compound & case & theory & remark & maximum depth d_max of Ar below the topmost host atom (negative above it) [Å] & projectile–Cl distance of closest approach [Å] & projectile–F distance of closest approach [Å] & projectile–Si distance of closest approach [Å] & largest kinetic energy acquired by a recoiling Si atom of the target [eV] & largest kinetic energy acquired by a recoiling Cl atom of the target [eV] \\
\hline
Cl-passivated Si(100) (2×1), one Cl per dimer atom, after 3.4 per nm² of Cl-to-F exchange & one impact of a neutral 25 eV Ar atom, incident along the normal, aimed at a point 0.1 Å from the highest Si atom, on a line that passes 0.58 Å from F 1.5 Å above the top and 0.10 Å from Si at the top, slab at 0 K & r2SCAN molecular dynamics & one trajectory, not a mean & -0.79 & 2.55 & 1.58 & 2.31 & 7.01 & 1.45 \\